Computed values

- RbCsAg3AuP2 (space group Cm): HSE06 computed direct band gap 1.593 eV
- Sb3Ga2As5 (space group R3m): PBEsol N(E) within ~0.2 eV of E_F 0.223 states/eV per atom
- BaPtIn3 (space group I4mm): PBEsol formation energy from the elements -0.57 eV/atom
- Rh2Cu3 (space group R-3m), +1.5% equibiaxial strain in (0001): PBEsol N(E) within ~0.2 eV of E_F 0.893 states/eV per atom, total energy per atom referenced to zero strain 7.036 meV/atom, average in-plane stress (tensile positive) 5.655 GPa
- CsMgAgSe2 (space group Cmme): r2SCAN minimum optical phonon frequency ω_min at the Γ point (imaginary modes negative) 26.51 1/cm, one-third of the trace of the high-frequency dielectric tensor 4.441, mean long-wavelength refractive index 2.107
- AgHgAlTe3 (space group Cm): r²SCAN+rVV10 (remark: doubtful) hole effective mass (harmonic mean over directions) 0.179 mₑ
- CuSi2P3 (space group Imm2): r2SCAN bulk modulus B 106 GPa
- La2PtAu (space group R-3m): PBEsol N(E) within ~0.2 eV of E_F 0.581 states/eV per atom, mean Fermi velocity ⟨v_F⟩ 4.983 10⁵ m/s, VRH shear modulus G 21.20 GPa, Young's modulus (Voigt–Reuss–Hill average) 57.87 GPa, elastic stiffness coefficient c11 99.78 GPa, elastic stiffness coefficient c12 47.85 GPa
- 8H-SiC (space group P63mc), -3% uniaxial strain along [1-100]: GFN1-xTB (tight binding) computed direct band gap 2.777 eV [measured: unstrained SiC (cubic, F-43m): smallest direct gap = 6.0 eV (300 K)]
- Zr2Ti2SiGe (space group Imma): MS1 N(E) within ~0.4 eV of E_F 0.792 states/eV per atom
- Mg2CdZnTe4 (space group Pmm2): r2SCAN formation energy from the elements -0.80 eV/atom
- CoPd3 (space group P4/mmm): HSE06 computed electronic band gap 0.00 eV
- CoGe2 (space group Fm-3m): r2SCAN minimum optical phonon frequency ω_min at the Γ point (imaginary modes negative) 180.5 1/cm
- CaMnCr4Se8 (space group F-43m), +1% uniaxial strain along [111], other dimensions held: r2SCAN minimum optical phonon frequency ω_min at the Γ point (imaginary modes negative) 82.23 1/cm
- TiWPtCu (space group Pmmm): HISS computed electronic band gap 0.00 eV
- aluminium phosphide (AlP) (space group P42/mnm): GFN1-xTB (tight binding) (remark: without LO-TO splitting) highest optical phonon frequency at Γ 395 1/cm